Simulation summary

compound, symmetry, system, method, ¹¹B quadrupolar coupling constant CQ [MHz], ηQ, site spin magnetisation (Voronoi-cell integration) [electrons], Ns↑ − Ns↓ in the atom's PAW sphere [electrons], Np↑ − Np↓ in the atom's PAW sphere [electrons]
h-BN, P63/mmc, "B on N's site next to C on N's site, at the measured lattice, charge 0, spin 1/2, about C1 symmetry, nucleus: B with 2 N at 1.42 Å and 1 B at 1.60 Å, 1.6 Å from the atom with the most spin", HSE06 hybrid DFT, 4.34, 0.22, 0.057, 0.002, 0.023